| compound | symmetry | case | functional | remark | result |
|---|---|---|---|---|---|
| CaCo2O4 | P2/m | - | DFT (r2SCAN) | - | volume per atom 10.6 A^3/atom |
| Li3Pt2Bi2 | I-42d | - | r2SCAN+rVV10 | - | net magnetization 0.00 μB/atom |
| Ca3Y6Cu5Si5 | P-6m2 | - | DFT (PBEsol) | - | calculated E_g 0.00 eV |
| LiNdTi2O6 | Pmc21 | - | DFT (r2SCAN) | 4f moments left out | net magnetization 0.00 μB/atom |
| yttrium dialuminide | P63/mmc | wavelength: 633, thickness: 10 | DFT (PBEsol) | - | volume-normalized absorption cross-section of a small spherical particle in water, averaged over λ = 700–1350 nm 4.7 μm² per μm³; average interband ε_2 from 800 to 2500 nm 36.2 |
| LiTb3SnTe3 | Pm-3m | temperature: 300, doping: 20 | DFT (r2SCAN) | 4f levels left out | n-type Fermi surface complexity factor N_v*K* at 10²⁰ cm⁻³ and 300 K 6.3; N_v*K* for holes (p = 10²⁰ cm⁻³, T = 300 K) 2.7 |
| lithium tetrahydroberyllate | Fd-3m | - | DFT (r2SCAN) | without LO-TO splitting | highest optical phonon frequency at Γ 1634 cm-1 |
| bismuth monochloride | C2/m | - | PBE+D3 | - | largest principal effective mass of holes 1.70 mₑ; m*_DOS,h 0.47 mₑ; energy separation between the highest and second-highest valence bands at the VBM k-point 0.09 eV; closest approach in energy of the top valence band to the next lower band around the VBM 0.02 eV; contrast between electron and hole directions 10.2; averaged effective mass of the heavier carrier type (electron or hole) 0.31 mₑ |